DFT results

DFT-LDA predicts that ZrNiAs (Cmcm) (+1.6% biaxial strain in the (001) plane, other dimensions held) has an average DOS within approximately ±0.2 eV of the Fermi level of 0.857 states/eV per atom.
r2SCAN meta-GGA predicts that TeSe (P6_3mc) has an average DOS within approximately ±0.2 eV of the Fermi level of 0.359 states/eV per atom, an average electron speed at the Fermi level of 3.076 10⁵ m/s and an energy per atom referenced to the P1 structure of 367.5 meV atom⁻¹.